When TiZr14Sc (No. 38) is calculated with r2SCAN, the average Bader charge of Sc is 1.22 e, the average Bader charge of Zr is -0.05 e and the average Bader charge of Ti is -0.56 e.
When PdRhCo4 (No. 216) is calculated with r2SCAN, the average Bader charge of Co is 0.16 e, the average Bader charge of Rh is -0.31 e and the average Bader charge of Pd is -0.34 e.
When Al7Pd3 (No. 229) is calculated with r2SCAN, the average Bader charge of Pd is -3.32 e and the average Bader charge of Al is 1.42 e.
When Y2GeTe4 (C2/m) is calculated with r2SCAN+rVV10, the average Bader charge of Y is 1.84 e, the average Bader charge of Ge is 0.53 e and the average Bader charge of Te is -1.05 e.
We ran r2SCAN on Ca3AgGe3 (C2/m) and found that its average Bader charge of Ca is 1.37 e, its average Bader charge of Ag is -0.60 e and its average Bader charge of Ge is -1.17 e.
When Zn5MoZr6 (No. 65) is calculated with r2SCAN, the average Bader charge of Zr is 1.15 e, the average Bader charge of Mo is -1.45 e and the average Bader charge of Zn is -1.09 e.
We ran r2SCAN on V2RhPt3 (Pmm2) and found that its average Bader charge of V is 1.27 e, its average Bader charge of Rh is -0.43 e and its average Bader charge of Pt is -0.70 e.
When Zn8Au5Ag (No. 82) is calculated with r2SCAN, the average Bader charge of Ag is -0.09 e, the average Bader charge of Au is -0.73 e and the average Bader charge of Zn is 0.47 e.
We ran r2SCAN on magnesium tantalate (No. 150) and found that its average Bader charge of Mg is 1.76 e, its average Bader charge of Ta is 3.05 e and its average Bader charge of O is -1.31 e.
When AgScSbS4 (Imma) is calculated with r2SCAN, the average Bader charge of Ag is 0.49 e, the average Bader charge of Sc is 1.87 e, the average Bader charge of Sb is 1.48 e and the average Bader charge of S is -0.96 e.
When InAgPdMg (No. 216) is calculated with r2SCAN, the average Bader charge of Mg is 1.60 e, the average Bader charge of Pd is -1.16 e, the average Bader charge of Ag is -0.69 e and the average Bader charge of In is 0.25 e.
We ran r2SCAN on BaLa2Ag3 (P4/mmm) and found that its average Bader charge of Ba is 1.11 e, its average Bader charge of La is 1.34 e and its average Bader charge of Ag is -1.26 e.
When Ag2Te2Se5 (No. 46) is calculated with r2SCAN+rVV10, the average Bader charge of Ag is 0.34 e, the average Bader charge of Te is 0.80 e and the average Bader charge of Se is -0.45 e.
We ran r2SCAN on Pt3Pd12Mg (No. 123) and found that its average Bader charge of Mg is 1.62 e, its average Bader charge of Pd is -0.08 e and its average Bader charge of Pt is -0.22 e.
When Y3InO6 (Cmc21) is calculated with r2SCAN, the average Bader charge of Y is 2.23 e, the average Bader charge of In is 1.78 e and the average Bader charge of O is -1.41 e.
When PbTlSbBr6 (No. 163) is calculated with r2SCAN+rVV10, the average Bader charge of Tl is 0.72 e, the average Bader charge of Pb is 1.21 e, the average Bader charge of Sb is 1.44 e and the average Bader charge of Br is -0.56 e.
When La2Ir4SbAs3 (P-4m2) is calculated with r2SCAN, the average Bader charge of La is 1.61 e, the average Bader charge of Ir is -0.85 e, the average Bader charge of Sb is 0.53 e and the average Bader charge of As is -0.12 e.
When Bi10Ca2O17 (No. 8) is calculated with r2SCAN+rVV10, the average Bader charge of Ca is 1.63 e, the average Bader charge of Bi is 1.82 e and the average Bader charge of O is -1.26 e.
When SrAg2 (P6/mmm) is calculated with r2SCAN, the average Bader charge of Sr is 1.40 e and the average Bader charge of Ag is -0.70 e.
When Sr6Sb2ON (Fm-3m) is calculated with r2SCAN+rVV10, the average Bader charge of Sr is 1.33 e, the average Bader charge of Sb is -2.21 e, the average Bader charge of O is -1.56 e and the average Bader charge of N is -2.01 e.
We ran r2SCAN on Sr2MgPt3Sn4 (P-4m2) and found that its average Bader charge of Sr is 1.42 e, its average Bader charge of Mg is 1.51 e, its average Bader charge of Pt is -1.45 e and its average Bader charge of Sn is 0.00 e.
When SmRu2CP (Cmcm) is calculated with r2SCAN, the average Bader charge of Sm is 1.70 e, the average Bader charge of Ru is 0.02 e, the average Bader charge of C is -1.12 e and the average Bader charge of P is -0.62 e.
When K2GeO6H6 (No. 148) is calculated with r2SCAN, the average Bader charge of K is 0.86 e, the average Bader charge of Ge is 2.55 e, the average Bader charge of O is -1.29 e and the average Bader charge of H is 0.58 e.
When YAuTe2 (Cc) is calculated with r2SCAN+rVV10, the average Bader charge of Y is 1.85 e, the average Bader charge of Au is -0.40 e and the average Bader charge of Te is -0.73 e.
We ran r2SCAN on YInSn (Cmcm) and found that its average Bader charge of Y is 1.51 e, its average Bader charge of In is -0.37 e and its average Bader charge of Sn is -1.13 e.
We ran r2SCAN+rVV10 on PbTlTeI (No. 160) and found that its average Bader charge of Tl is 0.53 e, its average Bader charge of Pb is 0.82 e, its average Bader charge of Te is -0.77 e and its average Bader charge of I is -0.58 e.
When NbK5O4Cl2 (No. 38) is calculated with r2SCAN, the average Bader charge of K is 0.85 e, the average Bader charge of Nb is 2.62 e, the average Bader charge of O is -1.30 e and the average Bader charge of Cl is -0.84 e.
We ran r2SCAN+rVV10 on C11H18EuI2N4O3 (No. 2) and found that its average Bader charge of N is -1.33 e, its average Bader charge of H is 0.15 e, its average Bader charge of Eu is 1.82 e, its average Bader charge of C is 0.52 e, its average Bader charge of O is -1.19 e and its average Bader charge of I is -0.70 e.
When Nb2PtZn (Pmmm) is calculated with r2SCAN, the average Bader charge of Nb is 0.84 e, the average Bader charge of Pt is -1.37 e and the average Bader charge of Zn is -0.32 e.
When Ba2AgAuZn (P21/m) is calculated with r2SCAN, the average Bader charge of Ba is 1.15 e, the average Bader charge of Ag is -1.06 e, the average Bader charge of Au is -1.06 e and the average Bader charge of Zn is -0.17 e.
We ran r2SCAN on AgLa4C (No. 15) and found that its average Bader charge of La is 0.86 e, its average Bader charge of Ag is -1.49 e and its average Bader charge of C is -1.97 e.
When Sr3Sc2IrO9 (P-3m1) is calculated with r2SCAN, the average Bader charge of Sr is 1.64 e, the average Bader charge of Sc is 2.06 e, the average Bader charge of Ir is 2.31 e and the average Bader charge of O is -1.26 e.